{"formula": "SnAs2O7", "sg": "C2/c, monoclinic", "xc": "r2SCAN+rVV10", "D_calc [g cm⁻³]": 4.36, "signed distance to the hull of all other phases (positive above) [meV per atom]": 23, "cohesive energy per atom [eV atom⁻¹]": 4.43}
{"formula": "LaPt3", "sg": "Pm-3m", "xc": "r2SCAN", "D_calc [g cm⁻³]": 16.07, "signed distance to the hull of all other phases (positive above) [meV per atom]": 141, "cohesive energy per atom [eV atom⁻¹]": 6.13, "electronic DOS g(E_F) [per eV per atom]": 0.58}
{"formula": "BaLaPt(010)", "sg": "Cmcm, orthorhombic", "xc": "PBE", "surface energy σ [J/m^2]": 0.2}
{"formula": "AgCuZnI4", "sg": "I-4, tetragonal", "xc": "r2SCAN", "D_calc [g cm⁻³]": 5.22, "signed distance to the hull of all other phases (positive above) [meV per atom]": 8, "cohesive energy per atom [eV atom⁻¹]": 2.33}
{"formula": "GdCuO2", "sg": "R-3m, rhombohedral", "xc": "PET-OMat, on slabs that it relaxed and DFT didn't", "weighted surface energy of the Wulff shape (slabs relaxed by MLIP only) [J/m^2]": 0.62, "percentage of total facet area on the dominant form of the equilibrium habit, from slabs relaxed by a machine-learned force field (MLFF) alone [%]": 92, "flatness of the equilibrium crystal shape from slabs relaxed only with a machine-learned interatomic potential": 1, "equilibrium crystal shape (ECS) elongation from MLIP-only slab relaxations": 1.7, "sphericity Ψ of the Wulff construction from MLIP-relaxed slabs without DFT relaxation": 0.80}
{"formula": "NdNi2As2", "sg": "P4/nmm", "xc": "r2SCAN", "remark": "4f levels left out", "theoretical band gap E_g [eV]": 0.0}
{"formula": "CaLu2CF4", "sg": "R-3m", "xc": "a learned potential, on slabs that it relaxed and DFT didn't", "average surface energy of the equilibrium crystal shape from slabs relaxed with a machine-learned potential rather than DFT [J/m^2]": 0.65, "Wulff area fraction of the main facet family from slabs relaxed with a machine-learning potential but not with DFT [%]": 50, "equilibrium crystal shape (ECS) flatness (slabs relaxed by ML potential, not DFT)": 2.25, "elongation of the Wulff polyhedron based on surface slabs relaxed by a machine-learned force field instead of DFT": 1, "Wulff shape sphericity (MLIP-relaxed slabs, no DFT relaxation)": 0.76}
{"formula": "crystal of ZnTe grown at anion share 0.5 and a temperature of 1000 °C, with phosphorus doping of 10^20.3 per cm³", "xc": "VASP (PBEsol)", "decimal logarithm of the hole number density per cubic centimetre": 20.30, "common logarithm of the compensating charge per cubic centimetre": 15.47, "dopant supersaturation [eV]": 0.0909}
{"formula": "La3Fe2H13", "sg": "R3m", "xc": "HSE06", "theoretical band gap E_g [eV]": 3.0}
{"formula": "Tm3Ni2In4(10-10)", "sg": "P-6, hexagonal", "xc": "RPBE", "RPBE adsorption energy of H [eV]": -0.58}
{"formula": "BaBiO2Br", "sg": "P4/nmm", "xc": "r2SCAN+rVV10", "D_calc [g cm⁻³]": 7.15, "signed distance to the hull of all other phases (positive above) [meV per atom]": 149, "cohesive energy per atom [eV atom⁻¹]": 4.43}
{"formula": "BaMg2I6", "sg": "P-31m", "xc": "r2SCAN", "electronic dielectric permittivity ε_el (r2SCAN meta-GGA)": 3.61}
{"formula": "In3Zr4N3", "sg": "P-6m2, hexagonal", "case": "ISPIN = 1", "xc": "r2SCAN", "average volume per atom [A^3/atom]": 17}
{"formula": "NbN on 1.4 nm HfO2 and 0.87 nm SiO2, oxygen plane with 3 N, contact plane with 4 Hf, second plane with 1 B", "xc": "PBEsol interface lineup with HSE06 oxide band edges", "effective work function of the gate electrode (Φ_m,eff) [eV]": 3.78}
{"formula": "TlBi4O4Cl7", "sg": "Cc, monoclinic", "xc": "HSE06+D3", "average volume per atom [A^3/atom]": 20}
{"formula": "Se in Al48N48 at +1% strain", "xc": "Our DFT code (r2SCAN, Freysoldt)", "depth of the (+/−) level [eV]": -0.0126, "U_eff [eV]": 0.590}
{"formula": "Au2TlP2", "sg": "Cmcm, orthorhombic", "xc": "r2SCAN", "enthalpy of formation [eV atom⁻¹]": -0.2}
{"formula": "GaP–GaAs alloy (30% GaAs) doped with Mg to 10^18 cm⁻³, grown at 1000 °C, anion share 0.9 and a hydrogen partial pressure of 10^−1 bar, with a post-growth anneal at 550 °C", "xc": "HSE (33% exact exchange) defect calculations", "acceptor energy level [eV]": 0.0337}
{"formula": "BaAs4O6Te", "sg": "P6/mmm", "case": "(0001) surface", "xc": "HSE06, with the vacuum from r2SCAN+rVV10", "ionisation energy (IE) of the most stable crystal face calculated with HSE06 [eV]": 5.20, "depth of the HSE06 conduction band minimum below the vacuum level [eV]": 3.86}
{"formula": "CrMoO6", "sg": "Pm, monoclinic", "xc": "a learned potential, on a structure that the potential relaxed and DFT didn't", "mean atomic volume of the structure optimised with a machine-learned potential and not with DFT [A^3/atom]": 14.49, "energy of formation ΔE_f from a machine-learned interatomic potential at the geometry optimized with that potential rather than DFT [eV atom⁻¹]": -1.688, "MLIP energy above competing phases (MLIP-relaxed structure, no DFT relaxation) [meV per atom]": 46}
{"formula": "NaAg2TaS4", "sg": "I-42m", "xc": "r2SCAN+rVV10", "enthalpy of formation [eV atom⁻¹]": -0.8}
{"formula": "3C-SiC:NV⁻ with one back Sn", "xc": "Our DFT code (PBE, 216 sites)", "zero-field splitting D [MHz]": 961.6, "transverse anisotropy parameter E [MHz]": 52.4, "a_iso(¹³C) at C1 [MHz]": 75.3, "¹³C anisotropic hyperfine parameter b (C1 site) [MHz]": 22.1}
{"formula": "ZrAgHg2", "sg": "P4/mmm, tetragonal", "xc": "PBE", "enthalpy of formation [eV atom⁻¹]": 0.0}
{"formula": "AcTcSi(001)", "sg": "P4/nmm, tetragonal", "xc": "r2SCAN", "surface energy σ [J/m^2]": 0.3}
{"formula": "YAl", "sg": "Pm-3m, cubic", "lab value": "YAl (Cmcm): density = 3.921 g/cm³ (X-ray density)", "xc": "r2SCAN+rVV10", "D_calc [g cm⁻³]": 4.15, "signed distance to the hull of all other phases (positive above) [meV per atom]": 39, "cohesive energy per atom [eV atom⁻¹]": 4.49, "electronic DOS g(E_F) [per eV per atom]": 0.31}
{"formula": "Y2In", "sg": "P6_3/mmc, hexagonal", "xc": "PBE", "largest atom-resolved magnetic moment [Bohr magnetons]": 0.16, "saturation magnetic polarisation J_s [T]": 0.06, "absolute value of the spin polarization at E_F [%]": 38, "energy gain of the FM state over the most stable alternative spin configuration [meV per magnetic atom]": 2}
{"formula": "ErOs3B2", "sg": "P6/mmm, hexagonal", "case": "compare: mixture", "xc": "RPBE", "remark": "4f levels left out", "GGA-RPBE atomic volume [A^3/atom]": 13.58, "RPBE formation energy [eV atom⁻¹]": -0.328}
{"formula": "Ti2CN", "sg": "R-3m, rhombohedral", "xc": "r2SCAN", "enthalpy of formation [eV atom⁻¹]": -1.5}
{"formula": "K7AgSc8Cl16F16", "sg": "Fmm2", "xc": "r2SCAN", "average volume per atom [A^3/atom]": 22}
{"formula": "MgSnI4", "sg": "P-3m1", "xc": "G0W0@r2SCAN, before the exciton", "theoretical fundamental gap from G0W0 without electron–hole interaction [eV]": 3.14}
{"formula": "Ba3Al2Si2H4", "sg": "R-3m, rhombohedral", "xc": "r2SCAN+rVV10", "enthalpy of formation [eV atom⁻¹]": -0.5}
{"formula": "KGeSiH", "sg": "P3m1, trigonal", "xc": "r2SCAN+rVV10", "average volume per atom [A^3/atom]": 20}